DFT results

Bi2InSbTe6, Pb substituting for Bi (site 1 of 2) in a sheet, 1 in 4; GGA-PBE (remark: doubtful); work function Φ 5.1 eV